Computed values

According to r2SCAN, Ir-site In in amorphous Ir₄₅Ta₅₅ (sample mean, one value per site) (remark: this method missed its lab check; a learned potential made the glass; some hops end in hardly any well; only 2 sites gave a value; sites were chosen for an easy hop of the host's atom) has a difference in vacancy-mediated diffusion activation energy from Ir self-diffusion, taken as barrier difference less vacancy binding energy of -0.60 eV.